When monoclinic WGeO4 in No. 13 is calculated with PBE, the ΔE (vs. Pnna phase) is 51.49 meV atom⁻¹.